Cd6SSeTe4 [P3m1]; DFT (r2SCAN); orientationally averaged effective hole mass (harmonic average) 0.262 mₑ
Al1 Ba1 F6 In1 [P312]; DFT (r2SCAN) (remark: doubtful); orientationally averaged effective hole mass (harmonic average) 2.231 mₑ
Na1 O6 Pb2 Sc1 [R3]; DFT (PBEsol) (remark: doubtful); orientationally averaged effective hole mass (harmonic average) 3.248 mₑ
Ag1 Al2 Cu1 S4 [I$\bar{4}$2m], +1% (001) biaxial strain; DFT (r2SCAN); orientationally averaged effective hole mass (harmonic average) 0.708 mₑ; energy relative to the unstrained structure 1.079 meV per atom; average in-plane normal stress (+ tensile, − compressive) 0.909 GPa
Hf1 Mg1 O6 Sc2 [R$\bar{3}$]; DFT (r2SCAN); orientationally averaged effective hole mass (harmonic average) 2.933 mₑ; shear modulus (VRH average) 78.01 GPa; Young's modulus (Voigt–Reuss–Hill average) 195.0 GPa; elastic constant C$_{11}$ 361.6 GPa; elastic constant C$_{12}$ 124.8 GPa
Cd1 F1 O2 Sb1 [P2$_1$/m], +1% strain applied along the [010] axis; r²SCAN+D3(BJ); orientationally averaged effective hole mass (harmonic average) 0.886 mₑ; energy relative to the unstrained structure 0.528 meV per atom; axial stress under uniaxial loading (tensile positive) 1.078 GPa
Ba2 Cl1 K1 O6 [R$\bar{3}$m]; DFT (PBEsol) (remark: doubtful: two programs disagree under PBEsol); orientationally averaged effective hole mass (harmonic average) 2.506 mₑ
O8 Si3 Sn1 [Immm], -2.25% strain applied along the [100] axis; LAK; orientationally averaged effective hole mass (harmonic average) 1.436 mₑ; energy relative to the unstrained structure 8.150 meV per atom; axial stress under uniaxial loading (tensile positive) -12.77 GPa